{"compound": "ThIrGa", "space_group": "P-62m", "method": "DFT (r2SCAN)", "volume [Å³/atom]": 20.5}